Simulation summary

[DFT-PBEsol] InLi3NaO6V in P1: average distance d_avg from Na to the 4 nearest atoms = 2.384 Å
[DFT-PBE] Cs4LiNa3O8Si2 in P1: average distance d_avg from Na to the 4 nearest atoms = 2.331 Å
[DFT-PBE] NaAuCu2Hg2I8 in F222: average distance d_avg from Na to the 4 nearest atoms = 3.008 Å